Calculated properties

DFT (PBEsol) run on Q³ α-cristobalite SiO2(101) surface (4.9 SiOH nm⁻²), band of the O-H stretch of hydrogen-bonded OH bonded to Hf and Si (one mode per cell) at the reacting site before the step O-HfCl3* + HCOOH → O-HfCl2(O2CH)* + HCl (earlier: HfCl4 binds at O-H and loses Cl as HCl), A_cell = 1.6 nm² (remark: such values missed their lab check in r2SCAN+rVV10) finished: harmonic wavenumber = 3267 cm^-1